DFT results

Calculations on a surface Ga atom (bonded to 5 O; 1.7 Å below the adsorbate-free surface's top heavy atom) beside reacted HCl (split into Cl (on Ga) and H (on O)) on beta-Ga$_2$O$_3$ (010) (clean surface) (adsorbed at a surface density of 0.73 × 10¹⁴ per cm²) with r2SCAN ΔSCF on r2SCAN+rVV10 geometries (remark: its lab check passed, but had no case like this; the surface is metastable, as it has a lower form; its calibration, in a metal, may not carry over; other products may be lower) yield a Ga 2p3/2 core-level binding energy (CLBE, from the surface's pre-adsorption vacuum level, aligned to one measured peak) of 1123.19 eV.
Calculations on a Ga atom (bonded to 4 Cl) of intact adsorbed Ga2Cl6 on low-cristobalite SiO$_2$ (101) facet terminated by single silanols at 4.9/nm² (adsorbed at a surface density of 0.61 × 10¹⁴ per cm²) with r2SCAN ΔSCF on r2SCAN+rVV10 geometries (remark: its lab check passed, but had no case like this; partly dissociated, with a bond stretched by over 18%; its calibration, in a metal, may not carry over) yield a Ga 2p3/2 core-level binding energy (CLBE, from the surface's pre-adsorption vacuum level, aligned to one measured peak) of 1124.77 eV.